## amorphous Si77H12N11 at 2.346 g/cm³
r2SCAN with HSE06's shift results
remark: a learned potential made the glass; this method failed a lab check: refractive index
refractive index at 633 nm: 3.753